Simulation summary

## AgSnF5 (C2/c)
DFT (r2SCAN) results
ρ: 4.62 g/cm³
formation energy ΔE_cp relative to the most competing phases: 2 meV per atom
cohesive energy per atom: 3.77 eV atom⁻¹

## CuZn2Al3O8 (R-3m)
DFT (r2SCAN) results
ρ: 4.99 g/cm³
formation energy ΔE_cp relative to the most competing phases: -3 meV per atom
cohesive energy per atom: 5.29 eV atom⁻¹

## Zr2Sn2SbTe (P4/nmm)
DFT (r2SCAN) results
ρ: 7.64 g/cm³
cohesive energy per atom: 4.46 eV atom⁻¹
N(E_F): 0.214 per eV per atom

## Sc2CuSi (Amm2)
r2SCAN+rVV10 results
ρ: 4.16 g/cm³
formation energy ΔE_cp relative to the most competing phases: 43 meV per atom
cohesive energy per atom: 4.92 eV atom⁻¹
N(E_F): 0.50 per eV per atom

## Sr9Fe5WO21 (Cm)
r2SCAN+U results
ρ: 5.69 g/cm³
formation energy ΔE_cp relative to the most competing phases: 6 meV per atom
N(E_F): 0.07 per eV per atom

## V5O12 (C2)
r2SCAN+U results
ρ: 2.87 g/cm³
formation energy ΔE_cp relative to the most competing phases: 29 meV per atom

## BiAs2PO6 (P-1)
r2SCAN+rVV10 results
ρ: 5.43 g/cm³
cohesive energy per atom: 4.38 eV atom⁻¹

## LiBC7 (Pmmm)
DFT (r2SCAN) results
ρ: 2.00 g/cm³
formation energy ΔE_cp relative to the most competing phases: 53 meV per atom
cohesive energy per atom: 6.88 eV atom⁻¹
N(E_F): 0.03 per eV per atom

## rhombohedral sodium niobium oxide (R3c)
DFT (r2SCAN) results
ρ: 4.55 g/cm³
formation energy ΔE_cp relative to the most competing phases: -51 meV per atom
cohesive energy per atom: 5.94 eV atom⁻¹
expt.: NaNbO3 (orthorhombic, Pbcm): density 4.55 g/cm³

## Hf4CN (P-3m1)
DFT (r2SCAN) results
ρ: 12.84 g/cm³
cohesive energy per atom: 7.34 eV atom⁻¹
N(E_F): 0.703 per eV per atom

## Li3Sc2Sn3 (P63/mcm)
DFT (r2SCAN) results
ρ: 4.16 g/cm³
cohesive energy per atom: 3.32 eV atom⁻¹
N(E_F): 0.562 per eV per atom

## Zr3AsS4 (R-3m)
DFT (r2SCAN) results
ρ: 4.28 g/cm³
formation energy ΔE_cp relative to the most competing phases: 50 meV per atom
cohesive energy per atom: 5.62 eV atom⁻¹
N(E_F): 0.26 per eV per atom

## MgNb8C6As4 (P2/m)
DFT (r2SCAN) results
ρ: 6.88 g/cm³
N(E_F): 0.461 per eV per atom

## Ca2MgFe(CO3)4 (P-1)
r2SCAN+U results
ρ: 3.08 g/cm³
formation energy ΔE_cp relative to the most competing phases: 1 meV per atom

## BaCa2H5F (P4/nmm)
DFT (r2SCAN) results
ρ: 3.05 g/cm³
cohesive energy per atom: 3.30 eV atom⁻¹

## Li3Nb2VO6 (Cmcm)
DFT (r2SCAN) results
ρ: 5.40 g/cm³
formation energy ΔE_cp relative to the most competing phases: 3 meV per atom
cohesive energy per atom: 5.85 eV atom⁻¹

## ThCr2Si2-type ScCo2Si2
DFT (r2SCAN) results
ρ: 5.44 g/cm³
formation energy ΔE_cp relative to the most competing phases: -58 meV per atom
cohesive energy per atom: 5.27 eV atom⁻¹
N(E_F): 0.42 per eV per atom

## Ga4NbO8 (C2/m)
DFT (r2SCAN) results
ρ: 5.56 g/cm³
formation energy ΔE_cp relative to the most competing phases: 32 meV per atom
cohesive energy per atom: 5.34 eV atom⁻¹

## Zr (zirconium) (Cmcm)
DFT (r2SCAN) results
ρ: 6.50 g/cm³
formation energy ΔE_cp relative to the most competing phases: 26 meV per atom
cohesive energy per atom: 5.66 eV atom⁻¹
N(E_F): 1.12 per eV per atom
expt.: Zr (P63/mmc): density 6.506 g/cm³ (at STP), cohesive energy 6.31 eV per atom (sublimation energy)

## Mg7Pt9 (P4/mmm)
DFT (r2SCAN) results
ρ: 12.97 g/cm³
formation energy ΔE_cp relative to the most competing phases: 32 meV per atom
cohesive energy per atom: 4.75 eV atom⁻¹
N(E_F): 0.36 per eV per atom

## SnNb7S16 (Pmma)
r2SCAN+rVV10 results
ρ: 4.43 g/cm³
formation energy ΔE_cp relative to the most competing phases: 69 meV per atom
cohesive energy per atom: 5.24 eV atom⁻¹

## GaTaW8Se3S15 (P-3m1)
r2SCAN+rVV10 results
ρ: 7.12 g/cm³
formation energy ΔE_cp relative to the most competing phases: 46 meV per atom
cohesive energy per atom: 5.59 eV atom⁻¹

## Sc3SiTe2 (C2/m)
DFT (r2SCAN) results
ρ: 4.84 g/cm³
formation energy ΔE_cp relative to the most competing phases: 3 meV per atom
cohesive energy per atom: 4.75 eV atom⁻¹
N(E_F): 0.43 per eV per atom

## K5TlBi4Se2S8 (R-3m)
r2SCAN+rVV10 results
ρ: 5.06 g/cm³
formation energy ΔE_cp relative to the most competing phases: 18 meV per atom